crystal & space group & case & theory & remark & principal ⁶⁹Ga hyperfine value (smallest in size) [MHz] & principal ⁶⁹Ga hyperfine value (middle in size) [MHz] & principal ⁶⁹Ga hyperfine value (largest in size) [MHz] \\
\hline
wurtzite GaN & P63mc & Ru on Ga's site, charge 0, spin 1/2, about Cs symmetry, nucleus: Ga with 4 N at 1.91 to 1.95 Å, 3.25 Å from the atom with the most spin, mean of 2 alike & HSE06 & the isotropic part lacks core polarization & 18.3 & 20.1 & 27.9 \\
zinc-blende GaAs & F-43m & Mn on Ga's site, charge -1, spin 5/2, about Td symmetry, nucleus: Ga with 4 As at 2.45 to 2.46 Å, 6.93 Å from the atom with the most spin, mean of 12 alike & HSE06 & the isotropic part lacks core polarization & 0.45 & 0.46 & 0.59 \\
monoclinic IGZO (InGaZnO$_4$) & P2/m & complex formed by a substitutional W impurity at the In site and an interstitial F atom, Ga and Zn ordered in rows, charge +1, spin 1/2, on the In site with 6 O at a mean 2.19 Å, about Cs symmetry, nucleus: Ga with 5 O at 1.86 to 2.09 Å, 3.64 Å from the atom with the most spin & HSE06 & sensitive to the k-mesh; the isotropic part lacks core polarization & 10.4 & 10.7 & 12.2 \\
monoclinic gallium oxide & - & complex formed by a substitutional Li impurity at the Ga site and a substitutional Si impurity at the Ga site, charge +1, spin 1, on the Ga site with 4 O at a mean 1.84 Å and the Ga site with 4 O at a mean 1.84 Å, about C1 symmetry, nucleus: Ga with 4 O at 1.82 to 1.90 Å, 3.52 Å from the atom with the most spin & HSE06 & the isotropic part lacks core polarization & -38.7 & -40.3 & -41.2 \\